Relaxed structures from a DFT study of N on O's site next to Si on Al's site in Al2O3 (R-3c)

They can include metastable forms and reference structures, such as a clean host or a free molecule. Learned potentials proposed many of the starting structures, and made any amorphous part.

A periodic cell (Al75NO113Si), relaxed in DD-r2SCAN (32.2% exact exchange):
190
Lattice="4.7188 10.8976 -4.2966 7.0782 -9.5354 -4.2966 -11.797 -1.3622 -4.2966" pbc="T T T"
O -0.724 -1.47 -11.816
O 1.629 0.12 -11.829
O -0.914 1.364 -11.821
Al -0.001 -0.001 -10.978
Al -0.001 -2.725 -10.504
Al -2.361 1.361 -10.504
Al 2.361 1.362 -10.505
O -1.648 -5.348 -9.667
O -3.811 -4.084 -9.659
O 0.912 -4.088 -9.669
O -1.636 -2.835 -9.666
O 3.082 -2.838 -9.665
O -3.994 -1.25 -9.665
O 0.723 -1.252 -9.67
O 5.441 -1.253 -9.666
O -1.446 0 -9.668
O 3.272 -0.003 -9.671
O -3.994 1.254 -9.669
O 0.722 1.253 -9.672
O 5.443 1.252 -9.668
O -1.638 2.834 -9.671
O 3.081 2.834 -9.67
O -3.806 4.086 -9.67
O 0.911 4.086 -9.67
O -1.64 5.34 -9.667
Al -0.007 -5.452 -8.837
Al -4.73 -5.441 -8.827
Al -2.358 -1.363 -8.828
Al 2.359 -1.363 -8.831
Al 7.078 -1.362 -8.829
Al -4.723 2.725 -8.832
Al -0.002 2.725 -8.83
Al 4.717 2.723 -8.83
Al -2.362 6.813 -8.829
Al -2.362 -4.091 -8.358
Al 2.359 -4.089 -8.358
Al -4.719 -0.002 -8.354
Al 0.002 0.002 -8.354
Al 4.718 -0.001 -8.355
Al 9.437 -0.001 -8.353
Al -2.361 4.087 -8.356
Al 2.359 4.085 -8.354
Al -4.72 8.177 -8.357
Al -4.723 -8.167 -8.338
O -0.913 -9.537 -7.515
O -3.084 -8.28 -7.525
O -5.452 -6.701 -7.518
O -0.719 -6.699 -7.514
O -3.281 -5.457 -7.526
O 1.448 -5.447 -7.518
O -5.446 -4.198 -7.517
O -0.725 -4.198 -7.521
O 4.015 -4.208 -7.523
O -3.079 -2.616 -7.516
O 1.639 -2.619 -7.52
O 6.356 -2.622 -7.517
O -5.628 -1.367 -7.519
O -0.912 -1.36 -7.514
O 3.807 -1.367 -7.521
O 8.522 -1.354 -7.515
O -3.079 -0.11 -7.513
O 1.64 -0.114 -7.523
O 6.354 -0.113 -7.518
O -5.439 1.471 -7.518
O -0.728 1.473 -7.523
O 3.997 1.469 -7.523
O 8.716 1.475 -7.521
O -3.273 2.726 -7.519
O 1.444 2.723 -7.522
O 6.168 2.723 -7.522
O -5.441 3.977 -7.524
O -0.728 3.977 -7.523
O 3.998 3.976 -7.526
O 8.725 3.98 -7.535
O -7.798 5.564 -7.518
O -3.083 5.558 -7.516
O 1.637 5.561 -7.525
O -5.631 6.815 -7.519
O -0.917 6.809 -7.515
O -3.084 8.064 -7.52
Al -7.084 -6.808 -6.68
Al -2.358 -6.81 -6.682
Al 2.357 -6.81 -6.684
Al -4.717 -2.724 -6.682
Al 0.001 -2.729 -6.685
Al 4.722 -2.723 -6.682
Al 9.439 -2.722 -6.682
Al -7.082 1.363 -6.682
Al -2.359 1.366 -6.683
Al 2.362 1.36 -6.67
Al 7.077 1.362 -6.682
Al -4.723 5.448 -6.687
Al 0.002 5.447 -6.685
Al 4.714 5.445 -6.68
Al -2.358 9.534 -6.682
Al 2.359 -9.534 -6.207
Al -0.001 -5.451 -6.209
Al -4.722 -5.449 -6.204
Al 4.716 -5.449 -6.207
Al -7.076 -1.359 -6.21
Al -2.356 -1.359 -6.202
Al 2.364 -1.362 -6.209
Al 7.078 -1.361 -6.204
Al -9.447 2.7 -6.235
Al -4.723 2.723 -6.212
Al 0.005 2.726 -6.206
Al 4.715 2.723 -6.206
Al -2.359 6.808 -6.202
Al 2.36 6.803 -6.199
Al 7.073 6.81 -6.207
O 3.09 -8.061 -5.375
O 0.917 -6.813 -5.372
O 5.673 -6.819 -5.415
O -1.639 -5.558 -5.373
O 3.087 -5.561 -5.371
O 7.757 -5.576 -5.378
O -8.718 -3.975 -5.371
O -3.997 -3.977 -5.371
O 0.721 -3.98 -5.371
O 5.438 -3.98 -5.371
O -6.165 -2.723 -5.368
O -1.445 -2.722 -5.367
O 3.272 -2.73 -5.374
O -8.722 -1.467 -5.376
O -3.992 -1.471 -5.367
O 0.725 -1.483 -5.375
O 5.439 -1.473 -5.37
O -6.349 0.108 -5.368
O -1.627 0.121 -5.351
O 3.077 0.104 -5.368
O 0.902 1.344 -5.396
O -3.8 1.365 -5.37
O 5.635 1.361 -5.372
O -6.348 2.615 -5.367
O -1.633 2.619 -5.364
O 3.086 2.608 -5.385
O -4 4.196 -5.373
O 0.71 4.216 -5.394
O 5.444 4.196 -5.377
O -1.448 5.441 -5.351
O 3.267 5.438 -5.368
O 0.717 6.709 -5.377
O 5.439 6.701 -5.371
O 3.082 8.285 -5.372
O 0.914 9.539 -5.37
O -8.505 1.367 -5.346
Al 0.024 -0.008 -4.552
Al 4.723 -8.179 -4.539
Al -2.361 -4.087 -4.531
Al 2.356 -4.088 -4.534
Al -9.431 0.012 -4.541
Al -4.716 0.001 -4.535
Al 4.71 0.006 -4.534
Al -2.374 4.081 -4.546
Al 2.329 4.052 -4.508
Al 4.717 8.17 -4.532
Al 2.359 -6.813 -4.059
Al -4.72 -2.725 -4.057
Al -0.004 -2.723 -4.058
Al 4.714 -2.721 -4.058
Al -7.076 1.363 -4.058
Al -2.359 1.371 -4.057
Al 0.018 5.447 -4.06
Al 4.708 5.444 -4.061
Al 2.34 1.387 -4.023
O 1.636 -5.34 -3.224
O -0.914 -4.084 -3.22
O 3.801 -4.085 -3.222
O -3.083 -2.834 -3.223
O 1.631 -2.836 -3.222
O -5.438 -1.252 -3.22
O 3.994 -1.255 -3.22
O -0.73 -1.227 -3.228
O -3.266 0.007 -3.22
O 1.428 -0.02 -3.226
O 4.008 1.244 -3.221
O -5.438 1.252 -3.221
O -0.712 1.335 -3.171
O -3.082 2.84 -3.225
N 1.569 2.84 -3.19
O -0.871 4.033 -3.173
O 3.824 4.091 -3.219
O 1.636 5.385 -3.227
Al -2.365 -1.365 -2.385
Al 2.358 -1.365 -2.389
Si 0.057 2.734 -2.401
Al 0 -0.008 -1.912
O 0.91 -1.36 -1.072
O -1.633 -0.109 -1.076
O 0.696 1.501 -1.092

A periodic cell (Al75NO113Si, charge -2), relaxed in DD-r2SCAN (32.2% exact exchange):
190
Lattice="4.7188 10.8976 -4.2966 7.0782 -9.5354 -4.2966 -11.797 -1.3622 -4.2966" pbc="T T T"
O -0.726 -1.464 -11.824
O 1.633 0.103 -11.839
O -0.955 1.375 -11.783
Al -0.001 0.01 -10.986
Al 2.359 1.364 -10.571
Al -0.001 -2.721 -10.502
Al -2.364 1.361 -10.494
O -1.634 -5.299 -9.66
O -3.811 -4.068 -9.65
O 0.914 -4.083 -9.667
O -1.637 -2.815 -9.667
O 3.074 -2.837 -9.669
O -3.999 -1.253 -9.658
O 0.721 -1.254 -9.679
O 5.449 -1.251 -9.667
O -1.45 -0.006 -9.67
O 3.274 0.001 -9.698
O -3.996 1.248 -9.659
O 0.723 1.25 -9.697
O 5.445 1.252 -9.682
O -1.638 2.841 -9.67
O 3.081 2.834 -9.7
O -3.801 4.067 -9.669
O 0.912 4.089 -9.677
O -1.635 5.336 -9.664
Al -4.726 -5.438 -8.821
Al 0.005 -5.444 -8.828
Al -2.358 -1.351 -8.824
Al 7.069 -1.367 -8.822
Al 2.359 -1.344 -8.836
Al -4.725 2.719 -8.83
Al 0.014 2.716 -8.834
Al 4.703 2.715 -8.841
Al -2.36 6.793 -8.817
Al -2.354 -4.081 -8.356
Al 2.359 -4.076 -8.356
Al -4.738 -0.012 -8.351
Al 0.017 0.011 -8.352
Al 4.703 0.008 -8.353
Al 9.424 0.005 -8.352
Al -2.353 4.076 -8.356
Al 2.36 4.068 -8.352
Al -4.735 -8.166 -8.337
Al -4.701 8.153 -8.312
O 3.816 -1.394 -7.57
O -0.76 1.479 -7.576
O 4.007 1.478 -7.551
O 4.024 4.004 -7.582
O -0.906 -9.544 -7.544
O -3.081 -8.277 -7.541
O -5.453 -6.692 -7.502
O -0.697 -6.669 -7.485
O -3.271 -5.439 -7.513
O 1.454 -5.433 -7.511
O -5.443 -4.194 -7.515
O -0.72 -4.179 -7.514
O 3.987 -4.19 -7.515
O -3.075 -2.611 -7.514
O 1.629 -2.618 -7.519
O 6.36 -2.614 -7.515
O -5.639 -1.365 -7.5
O -0.913 -1.354 -7.515
O 8.519 -1.348 -7.511
O -3.09 -0.114 -7.516
O 1.643 -0.122 -7.546
O 6.349 -0.11 -7.514
O -5.43 1.477 -7.513
O 8.698 1.471 -7.513
O -3.27 2.722 -7.516
O 1.434 2.726 -7.547
O 6.174 2.722 -7.524
O -5.432 3.984 -7.53
O -0.728 3.982 -7.524
O 8.693 3.981 -7.512
O -3.075 5.54 -7.51
O -7.798 5.574 -7.519
O 1.643 5.558 -7.52
O -5.633 6.805 -7.511
O -0.901 6.798 -7.514
O -3.065 8.017 -7.477
Al -7.082 -6.812 -6.68
Al -2.359 -6.813 -6.69
Al 2.359 -6.805 -6.683
Al -4.704 -2.731 -6.682
Al 0.002 -2.713 -6.674
Al 4.718 -2.713 -6.688
Al 9.437 -2.709 -6.68
Al -2.347 1.356 -6.687
Al 7.069 1.361 -6.674
Al -4.715 5.445 -6.68
Al 0.008 5.439 -6.674
Al 4.703 5.441 -6.686
Al -2.362 9.531 -6.685
Al -7.033 1.444 -6.631
Al 2.362 1.364 -6.507
Al 2.358 -9.537 -6.206
Al -4.717 -5.451 -6.202
Al -0.001 -5.442 -6.198
Al 4.695 -5.423 -6.207
Al -7.025 -1.398 -6.18
Al -2.351 -1.355 -6.199
Al 2.359 -1.356 -6.23
Al 7.066 -1.358 -6.197
Al -4.678 2.739 -6.207
Al 0.005 2.726 -6.225
Al 4.724 2.726 -6.239
Al -9.467 2.761 -6.216
Al -2.354 6.806 -6.191
Al 2.362 6.79 -6.19
Al 7.068 6.769 -6.208
O 3.125 0.037 -5.48
O 0.822 1.348 -5.505
O 3.14 2.686 -5.512
O 3.078 -8.063 -5.371
O 0.92 -6.814 -5.377
O 5.562 -6.767 -5.361
O -1.639 -5.552 -5.373
O 3.066 -5.551 -5.372
O -8.721 -4.071 -5.353
O -3.98 -3.983 -5.37
O 0.718 -3.972 -5.362
O 5.436 -3.961 -5.367
O -6.128 -2.76 -5.361
O -1.448 -2.719 -5.362
O 3.269 -2.732 -5.379
O -3.991 -1.474 -5.367
O 0.722 -1.472 -5.361
O 5.436 -1.465 -5.366
O -6.347 0.118 -5.366
O -1.635 0.109 -5.369
O -3.798 1.356 -5.371
O 5.635 1.365 -5.363
O -1.646 2.621 -5.379
O -3.981 4.21 -5.371
O 0.713 4.213 -5.386
O 5.462 4.204 -5.393
O 3.272 5.436 -5.368
O -1.445 5.455 -5.362
O 0.724 6.708 -5.367
O 5.432 6.701 -5.372
O 3.076 8.279 -5.365
O 0.898 9.526 -5.371
O 7.77 -5.539 -5.328
O -8.561 -1.701 -5.257
O -8.407 1.577 -5.274
O -6.271 2.654 -5.35
Al -9.431 -0.019 -4.71
Al 4.622 0.032 -4.569
Al 0.071 0.076 -4.568
Al 4.708 -8.158 -4.525
Al -2.35 -4.094 -4.525
Al 2.356 -4.078 -4.534
Al -4.717 0 -4.531
Al 2.369 3.934 -4.545
Al -2.35 4.09 -4.53
Al 4.716 8.172 -4.531
Al 2.348 -6.811 -4.063
Al -4.713 -2.738 -4.056
Al -0.001 -2.7 -4.054
Al 4.716 -2.711 -4.069
Al -2.354 1.355 -4.067
Al 0.031 5.437 -4.053
Al 4.705 5.448 -4.073
Al -7.076 1.381 -4.024
O 1.632 -5.337 -3.223
O -0.912 -4.077 -3.219
O 3.805 -4.089 -3.229
O -3.083 -2.84 -3.22
O 1.636 -2.842 -3.216
O -5.443 -1.26 -3.23
O 3.994 -1.254 -3.217
O -0.722 -1.25 -3.199
O -3.28 -0.007 -3.222
O 1.471 -0.022 -3.206
O -0.744 1.236 -3.216
O -5.436 1.252 -3.216
O 4.006 1.275 -3.2
O -3.092 2.834 -3.232
N 1.622 2.836 -3.199
O -0.942 4.108 -3.217
O 3.853 4.113 -3.218
O 1.636 5.382 -3.201
Si 2.343 1.397 -2.735
Al -2.373 -1.375 -2.385
Al -0.049 2.743 -2.373
Al 2.392 -1.435 -2.326
Al -0.065 -0.021 -1.884
O 0.92 -1.369 -1.067
O -1.687 -0.125 -1.063
O 0.483 1.449 -0.972

A periodic cell (Al75NO113Si, charge +1, net moment 1 μB), relaxed in r2SCAN:
190
Lattice="4.7594 10.9914 -4.332 7.1392 -9.6175 -4.332 -11.8986 -1.3739 -4.332" pbc="T T T"
O -0.73 -1.484 -11.913
O 1.64 0.125 -11.933
O -0.92 1.376 -11.919
Al -0.001 -0.004 -11.069
Al 0.002 -2.746 -10.587
Al -2.381 1.374 -10.58
Al 2.381 1.374 -10.586
O 0.731 -1.261 -9.751
O 3.302 -0.002 -9.755
O 0.729 1.264 -9.751
O 5.488 1.26 -9.75
O -1.657 -5.379 -9.744
O -3.841 -4.125 -9.745
O 0.921 -4.121 -9.747
O -1.651 -2.857 -9.746
O 3.115 -2.866 -9.742
O -4.03 -1.262 -9.745
O 5.491 -1.269 -9.745
O -1.457 0.001 -9.747
O -4.03 1.264 -9.748
O -1.65 2.86 -9.743
O 3.108 2.86 -9.749
O -3.837 4.122 -9.747
O 0.919 4.121 -9.747
O -1.653 5.385 -9.738
Al -4.777 -5.48 -8.894
Al -0.002 -5.493 -8.906
Al -2.38 -1.373 -8.903
Al 2.382 -1.376 -8.911
Al 7.14 -1.381 -8.905
Al -4.759 2.747 -8.908
Al 0.001 2.746 -8.902
Al 4.76 2.746 -8.908
Al -2.383 6.872 -8.902
Al -4.76 -8.228 -8.358
Al -2.385 -4.12 -8.418
Al 2.379 -4.124 -8.424
Al -4.76 0 -8.421
Al 0 -0.001 -8.422
Al 4.764 -0.003 -8.425
Al 9.518 -0.005 -8.421
Al -2.377 4.122 -8.415
Al 2.381 4.12 -8.421
Al -4.76 8.246 -8.423
O -0.926 -9.611 -7.59
O -3.108 -8.35 -7.585
O -5.502 -6.755 -7.573
O -0.732 -6.76 -7.586
O -3.311 -5.504 -7.589
O 1.459 -5.496 -7.582
O -5.495 -4.233 -7.578
O -0.732 -4.235 -7.581
O 4.058 -4.247 -7.587
O 6.416 -2.655 -7.578
O -3.112 -2.636 -7.578
O 1.654 -2.642 -7.583
O -5.687 -1.372 -7.581
O -0.922 -1.371 -7.577
O 3.84 -1.378 -7.585
O 8.596 -1.375 -7.582
O -3.108 -0.11 -7.575
O 1.653 -0.115 -7.588
O 6.412 -0.119 -7.581
O -5.493 1.486 -7.582
O -0.73 1.485 -7.579
O 4.033 1.483 -7.585
O 8.793 1.485 -7.581
O -3.301 2.749 -7.578
O 1.459 2.746 -7.579
O 6.221 2.745 -7.583
O -5.485 4.012 -7.581
O -0.722 4.01 -7.565
O 4.032 4.01 -7.582
O 8.803 4.013 -7.596
O -7.865 5.61 -7.581
O -3.104 5.606 -7.571
O 1.651 5.601 -7.574
O -5.68 6.874 -7.58
O -0.923 6.868 -7.572
O -3.111 8.134 -7.582
Al -7.15 1.374 -6.751
Al 2.384 1.369 -6.758
Al -7.15 -6.865 -6.729
Al -2.377 -6.864 -6.735
Al 2.372 -6.872 -6.74
Al -0.001 -2.751 -6.744
Al -4.763 -2.744 -6.739
Al 4.765 -2.743 -6.74
Al 9.525 -2.731 -6.736
Al -2.382 1.376 -6.742
Al 7.139 1.37 -6.74
Al -4.76 5.498 -6.741
Al 0.004 5.5 -6.74
Al 4.764 5.498 -6.746
Al -2.381 9.617 -6.744
Al 2.378 -9.619 -6.257
Al 0 -5.495 -6.256
Al 4.732 -5.48 -6.256
Al -7.145 -1.373 -6.259
Al -2.382 -1.372 -6.252
Al 2.383 -1.383 -6.266
Al 7.14 -1.374 -6.254
Al -4.769 2.744 -6.261
Al 0.004 2.741 -6.254
Al 4.765 2.747 -6.26
Al -9.534 2.788 -6.263
Al 2.383 6.876 -6.262
Al 7.139 6.872 -6.254
Al -4.764 -5.493 -6.245
Al -2.375 6.863 -6.249
O 5.714 -6.874 -5.453
O 3.115 -8.131 -5.419
O 0.923 -6.871 -5.417
O -1.653 -5.606 -5.417
O 3.108 -5.608 -5.413
O 7.821 -5.63 -5.416
O -8.792 -4.007 -5.414
O -4.033 -4.01 -5.412
O 0.727 -4.013 -5.416
O 5.484 -4.017 -5.414
O 3.302 -2.754 -5.42
O -6.221 -2.746 -5.413
O -1.459 -2.744 -5.413
O -8.803 -1.477 -5.423
O -4.033 -1.483 -5.414
O 0.731 -1.495 -5.423
O 5.488 -1.489 -5.416
O -6.424 0.117 -5.417
O -1.646 0.121 -5.395
O 3.108 0.104 -5.423
O -8.632 1.381 -5.446
O -3.84 1.376 -5.413
O 0.913 1.355 -5.426
O 5.682 1.373 -5.417
O -6.424 2.636 -5.42
O -1.647 2.636 -5.404
O 3.106 2.634 -5.416
O -4.038 4.229 -5.416
O 0.754 4.198 -5.365
O 5.489 4.235 -5.417
O -1.442 5.471 -5.391
O 3.314 5.511 -5.424
O 0.733 6.744 -5.414
O 5.493 6.763 -5.414
O 3.11 8.359 -5.419
O 0.921 9.615 -5.415
Al 4.753 -8.261 -4.566
Al -2.381 -4.12 -4.576
Al 2.374 -4.121 -4.571
Al -9.512 0.007 -4.574
Al -4.767 -0.001 -4.577
Al 0.011 -0.021 -4.596
Al 4.763 -0.001 -4.577
Al -2.402 4.107 -4.592
Al 2.438 4.146 -4.592
Al 4.759 8.245 -4.571
Al 2.379 -6.871 -4.09
Al -4.763 -2.747 -4.089
Al -0.003 -2.75 -4.094
Al 4.75 -2.745 -4.087
Al 2.372 1.336 -4.123
Al -7.134 1.379 -4.092
Al -2.394 1.379 -4.09
Al 0.02 5.484 -4.083
Al 4.776 5.508 -4.093
O 1.653 -5.385 -3.25
O -0.923 -4.118 -3.252
O -5.49 -1.261 -3.251
O 4.024 -1.26 -3.252
O -0.74 -1.239 -3.257
O 1.437 -0.019 -3.258
O -5.489 1.263 -3.252
O 4.018 1.263 -3.258
O 3.835 4.129 -3.262
O 3.834 -4.119 -3.246
O -3.112 -2.861 -3.249
O 1.645 -2.859 -3.25
O -3.301 0.004 -3.247
O -0.743 1.339 -3.181
N 1.535 2.795 -3.175
O -3.109 2.868 -3.248
O -0.861 4.048 -3.185
O 1.661 5.396 -3.246
Al -2.392 -1.375 -2.408
Al 2.378 -1.38 -2.41
Si -0.046 2.729 -2.335
Al -0.008 -0.028 -1.931
O 0.918 -1.371 -1.083
O -1.649 -0.11 -1.082
O 0.697 1.52 -1.117

A periodic cell (Al75NO113Si, charge -2), relaxed in r2SCAN:
190
Lattice="4.7594 10.9914 -4.332 7.1392 -9.6175 -4.332 -11.8986 -1.3739 -4.332" pbc="T T T"
O -0.733 -1.477 -11.921
O 1.647 0.104 -11.934
O -0.963 1.386 -11.88
Al -0.001 0.009 -11.077
Al 2.379 1.376 -10.656
Al -0.001 -2.744 -10.587
Al -2.384 1.373 -10.578
O 0.727 -1.265 -9.758
O -1.463 -0.007 -9.75
O 3.302 0.001 -9.778
O 0.729 1.26 -9.777
O 5.493 1.263 -9.761
O 3.107 2.859 -9.779
O 0.92 4.124 -9.756
O -1.649 -5.345 -9.739
O -3.844 -4.103 -9.729
O 0.921 -4.118 -9.747
O 3.101 -2.862 -9.749
O -1.651 -2.84 -9.747
O -4.034 -1.264 -9.737
O 5.496 -1.261 -9.746
O -4.031 1.259 -9.738
O -1.653 2.865 -9.749
O -3.834 4.103 -9.749
O -1.649 5.382 -9.743
Al -4.767 -5.485 -8.895
Al 0.005 -5.491 -8.902
Al -2.378 -1.363 -8.899
Al 2.379 -1.355 -8.91
Al 7.13 -1.379 -8.896
Al -4.766 2.743 -8.905
Al 0.014 2.739 -8.909
Al 4.743 2.738 -8.915
Al -2.38 6.851 -8.892
Al -4.775 -8.237 -8.404
Al -2.375 -4.117 -8.422
Al 2.38 -4.111 -8.423
Al -4.779 -0.012 -8.418
Al 0.018 0.011 -8.418
Al 4.744 0.008 -8.419
Al 9.505 0.005 -8.418
Al -2.373 4.112 -8.423
Al 2.38 4.103 -8.418
Al -4.742 8.224 -8.378
O -0.913 -9.626 -7.604
O -3.108 -8.349 -7.602
O -5.5 -6.75 -7.564
O -3.3 -5.486 -7.575
O 1.466 -5.48 -7.573
O -5.49 -4.23 -7.577
O -0.726 -4.215 -7.576
O 4.022 -4.227 -7.577
O -3.102 -2.634 -7.575
O 1.644 -2.641 -7.581
O 6.415 -2.637 -7.577
O -5.687 -1.377 -7.56
O -0.921 -1.366 -7.577
O 3.848 -1.406 -7.633
O 8.593 -1.36 -7.572
O -3.117 -0.115 -7.578
O 1.657 -0.123 -7.608
O 6.404 -0.111 -7.576
O -5.476 1.49 -7.575
O -0.767 1.492 -7.639
O 4.042 1.49 -7.613
O 8.773 1.484 -7.575
O -3.298 2.745 -7.578
O 1.446 2.75 -7.609
O 6.228 2.746 -7.585
O -5.479 4.019 -7.593
O -0.735 4.017 -7.586
O 4.058 4.039 -7.645
O 8.769 4.015 -7.574
O -7.866 5.621 -7.581
O -3.101 5.588 -7.573
O 1.657 5.606 -7.581
O -5.682 6.863 -7.573
O -0.909 6.857 -7.576
O -0.704 -6.726 -7.546
O -3.092 8.087 -7.538
Al -7.144 -6.871 -6.737
Al -2.379 -6.871 -6.746
Al 2.379 -6.864 -6.74
Al -4.744 -2.754 -6.739
Al 0.002 -2.737 -6.731
Al 4.759 -2.737 -6.746
Al 9.518 -2.732 -6.737
Al -2.367 1.367 -6.744
Al 7.13 1.373 -6.731
Al -7.092 1.456 -6.687
Al -4.756 5.492 -6.738
Al 0.008 5.485 -6.73
Al 4.744 5.488 -6.743
Al -2.382 9.613 -6.741
Al 2.383 1.376 -6.561
Al 2.378 -9.619 -6.255
Al -4.758 -5.498 -6.251
Al 4.736 -5.471 -6.256
Al 2.379 -1.368 -6.279
Al 0.005 2.75 -6.275
Al 4.765 2.75 -6.289
Al -9.548 2.785 -6.266
Al -4.718 2.763 -6.256
Al 7.129 6.828 -6.257
Al -0.001 -5.489 -6.247
Al -7.085 -1.409 -6.229
Al -2.371 -1.367 -6.247
Al 7.127 -1.369 -6.245
Al 2.383 6.848 -6.238
Al -2.374 6.865 -6.24
O 0.83 1.362 -5.551
O 3.167 2.707 -5.557
O 3.15 0.038 -5.526
O 3.105 -8.132 -5.415
O 0.928 -6.873 -5.421
O 5.612 -6.827 -5.406
O -1.654 -5.599 -5.417
O 3.092 -5.599 -5.416
O 7.838 -5.587 -5.372
O -8.795 -4.104 -5.398
O -4.015 -4.017 -5.414
O 0.724 -4.006 -5.407
O 5.483 -3.995 -5.412
O -6.181 -2.783 -5.405
O 3.297 -2.756 -5.423
O -1.46 -2.743 -5.406
O -4.025 -1.487 -5.411
O 0.728 -1.485 -5.405
O 5.482 -1.477 -5.41
O -6.402 0.12 -5.409
O -1.649 0.111 -5.414
O -3.831 1.367 -5.415
O 5.683 1.376 -5.407
O -1.66 2.643 -5.424
O -6.326 2.676 -5.395
O -4.015 4.246 -5.415
O 0.72 4.249 -5.429
O 5.509 4.24 -5.437
O -1.458 5.502 -5.407
O 3.3 5.482 -5.412
O 0.731 6.766 -5.411
O 5.479 6.758 -5.416
O 3.102 8.35 -5.409
O 0.906 9.608 -5.415
O -8.637 -1.712 -5.299
O -8.48 1.588 -5.316
Al -9.511 -0.019 -4.751
Al 4.748 -8.228 -4.565
Al -2.371 -4.129 -4.564
Al 2.376 -4.113 -4.573
Al -4.757 0 -4.571
Al 4.659 0.033 -4.609
Al 0.073 0.078 -4.609
Al 2.39 3.964 -4.585
Al -2.37 4.125 -4.57
Al 4.757 8.242 -4.57
Al 2.368 -6.869 -4.094
Al -4.754 -2.762 -4.087
Al -0.002 -2.723 -4.085
Al 4.757 -2.734 -4.101
Al -7.137 1.392 -4.055
Al -2.374 1.366 -4.099
Al 0.033 5.484 -4.085
Al 4.745 5.495 -4.105
O 3.838 -4.124 -3.256
O -5.489 -1.271 -3.256
O -3.119 2.859 -3.259
O 1.647 -5.383 -3.25
O -0.92 -4.112 -3.246
O -3.11 -2.865 -3.246
O 1.651 -2.866 -3.243
O -0.729 -1.261 -3.224
O 4.028 -1.264 -3.244
O -3.308 -0.007 -3.249
O 1.481 -0.023 -3.234
O -0.75 1.247 -3.244
O -5.483 1.263 -3.242
O 4.044 1.287 -3.228
N 1.637 2.863 -3.226
O -0.949 4.143 -3.245
O 3.885 4.147 -3.245
O 1.65 5.428 -3.225
Si 2.362 1.413 -2.754
Al -2.394 -1.387 -2.407
Al -0.047 2.767 -2.396
Al 2.412 -1.445 -2.348
Al -0.066 -0.022 -1.898
O 0.928 -1.381 -1.076
O -1.701 -0.126 -1.071
O 0.489 1.461 -0.979
